{"formula": "ScBiFe2O6", "sg": "R3", "case": "spins alternating (0001) planes", "xc": "r²SCAN", "maximum atom-resolved spin moment [Bohr magnetons]": 3.778, "ΔE relative to the FM-initialized calculation [meV per Fe atom]": -254.9}
{"formula": "orthorhombic LiMnAsO", "sg": "Pmma, no. 51", "xc": "HSE", "maximum atom-resolved spin moment [Bohr magnetons]": 3.362}
{"formula": "trigonal Gd₂CN₂O₂", "sg": "P3̄m1, no. 164", "xc": "optB86b-vdW+U+SOC", "maximum atom-resolved spin moment [Bohr magnetons]": 6.801, "maximum absolute m_orb over all atomic sites [Bohr magnetons]": 0.008}
{"formula": "cubic EuOsGa₃", "sg": "Pm3̄m, no. 221", "xc": "PBE+U", "maximum atom-resolved spin moment [Bohr magnetons]": 6.660}
{"formula": "A-site-ordered perovskite SrCu₃Sn₄O₁₂", "xc": "DFT-LDA", "maximum atom-resolved spin moment [Bohr magnetons]": 0.577}
{"formula": "CaMn3SiGe3O12", "sg": "R-3", "case": "on the lattice of CaCu3SiGe3O12", "xc": "PBE0", "maximum atom-resolved spin moment [Bohr magnetons]": 4.583}
{"formula": "rhombohedral SrFeBi₂O₆", "sg": "R3, no. 146", "case": "all spins aligned parallel", "xc": "r²SCAN", "maximum atom-resolved spin moment [Bohr magnetons]": 4.000}
{"formula": "orthorhombic Cs₂Li₂RhO₄", "sg": "Immm, no. 71", "xc": "HSE", "maximum atom-resolved spin moment [Bohr magnetons]": 0.626}
{"formula": "GdZnAsO", "sg": "P4/nmm", "xc": "HSE", "maximum atom-resolved spin moment [Bohr magnetons]": 6.848}
{"formula": "tetragonal GdBi₂O₄Cl", "sg": "P4/mmm, no. 123", "xc": "PBEsol+SOC", "maximum atom-resolved spin moment [Bohr magnetons]": 6.733, "maximum absolute m_orb over all atomic sites [Bohr magnetons]": 0.016}
{"formula": "orthorhombic ErSBr", "sg": "Pmmn, no. 59", "xc": "TASK", "maximum atom-resolved spin moment [Bohr magnetons]": 2.825}
{"formula": "monoclinic K₂NiPbO₄", "sg": "P2/m, no. 10", "case": "magnetic moments reversed on every other (100) plane", "xc": "HSE", "maximum atom-resolved spin moment [Bohr magnetons]": 1.750}